DFT results

[MACE-MPA-0 (machine-learned potential)] ordered KTa0.5Nb0.5O3 [#225]: formation energy = -2.71 eV per atom
[r²SCAN] CoAl, (110) film, about 8 Å thick: WF = 4.92 eV
[optB88-vdW] Ga2NP [R3m], (11-20) surface, 5.3 Å film: calculated band gap Eg = 0.62 eV
[PBE0] Cs4NCl [#215]: calculated band gap Eg = 0.49 eV
[GGA-PBEsol] ZrNi4Zn [#216], neutral antisite zinc on the nickel sublattice, 24-atom cell, from the pure elements: E_form = 0.38 eV
[GGA-PBE] manganese diboride(11-20) slab [#191], 6.0 Å film (remark: not the ground state): density of states within about 0.2 eV of the Fermi energy = 0.359 states/eV per atom, spin polarization near the Fermi level = -15.62 %, highest spin moment of any atom = 2.358 μ_B
[DFT-LDA] bismuth sulfide, sheet: electron affinity χ = 5.59 eV
[MACE-MPA-0 (machine-learned potential)] orthorhombic MgGeN2 [Pna21], (010) surface, 6.7 Å film: surface energy = 1.79 J/m2
[HSE] diamond cubic silicon(110) slab, 5.8 Å film, hydrogen-capped: calculated minimum direct band gap = 2.222 eV [measured: bulk Si (diamond, Fd-3m): smallest direct gap 3.4 eV (approximate)]
[r²SCAN] hexagonal diamond tin(0001) slab, 11.4 Å film, hydrogen-capped: calculated minimum direct band gap = 0.176 eV [measured: bulk Sn (α, Fd-3m): band gap 0.0 eV (0 K)]
[GGA-PBEsol] beta-AgI [P63mc], Zn substituting for Ag, 12.5% Zn: lattice constant a = 4.582 angstrom, length of lattice vector c = 7.455 angstrom, ⟨d⟩ from the doped site to its 4 NNs = 2.835 angstrom, relative change in volume per atom = 1.046 %
[rVV10] CdCl2-type cobalt chloride [#166], sheet, 5 layers: energy of cleavage = 0.29 J/m2
[GGA-PBE] Mg2ZnCl6, bromine on the chlorine site (next to 1 Mg and 2 Zn) in a sheet, 1 in 18: lattice constant a = 3.648 angstrom, b lattice parameter = 18.97 angstrom, thickness excluding van der Waals radii = 2.982 angstrom, ⟨d⟩ from the doped site to its 3 NNs = 2.636 angstrom, relative change in area per atom = 0.638 %
[r²SCAN] titanium diantimonide [#140], tin on the antimony site, 1 in 16: lattice constant a = 6.724 angstrom, length of lattice vector c = 5.757 angstrom, ⟨d⟩ from the doped site to its 5 NNs = 2.949 angstrom, relative change in volume per atom = -0.060 %
[PET-MAD-S 1.6 (machine-learned potential)] In3NP2 [#156], silicon on the nitrogen site, 1 in 4: substitution energy = 0.25 eV
[DFT-LDA] AuCu3Sn4(010) slab [#12], 4.3 Å film: WF = 4.59 eV
[HSE06@PBE] PbSb2O6-type CaSb2O6 [P-31m], (11-20) surface, 10.5 Å film: calculated band gap Eg = 3.57 eV [measured: bulk CaSb2O6 (layered structure, P-31m): band gap 3.6 eV]
[r²SCAN] β-hafnium nitride iodide: CBM effective mass = 0.94 m_e
[GGA-PBEsol] PtBi2 [I4/mmm], (100) surface, 6.8 Å film: density of states within about 0.2 eV of the Fermi energy = 0.580 states/eV per atom
[SCAN] ordered Sn0.25Si0.75(010) slab [#42], 19.2 Å film, hydrogen-capped: electron affinity χ = 3.86 eV
[revTPSS] ordered GaSe0.75S0.25 [#8], sheet, 2 layers (remark: doubtful): electron affinity χ = 3.71 eV
[r2SCAN0] ordered AlP0.5As0.5 [#156], neutral missing arsenic atom (site 2 of 2), 32-atom cell (remark: doubtful): calculated width of the largest electronic gap close to EF = 0.858 eV, net spin magnetisation per cell = 0.500 μ_B, highest spin moment of any atom = 0.050 μ_B
[GGA-PBEsol] LaY3Al4O12 [#229] (remark: doubtful: the cell and its end members may not have kept one structure): mixing energy relative to LaAlO3 and YAlO3 in the Pm-3m structure = 2.715 meV per atom
[HSE] Cs2CuNbSe4(100) slab [#70], 5.7 Å film: calculated band gap Eg = 1.23 eV